1. ZnInGaO4 [R3m], Fe_Zn center, ordered approximant, q = +1 defect with 5 unpaired e⁻, 1E20 defects/cc, free-carrier scattering not included: HSE06 (partly with r2SCAN force constants) + T-matrix and Boltzmann transport (remark: the same calculation in r2SCAN missed its lab check on dopants that give free carriers; the defect's scattering is probably a little low; leaves out scattering by the defect's spin or reorientation; the real, disordered material conducts heat much less well) lattice thermal conductivity at 300 K (perpendicular to c) 27.0 W/(m K), lattice thermal conductivity at 300 K (along c) 19.1 W/(m K)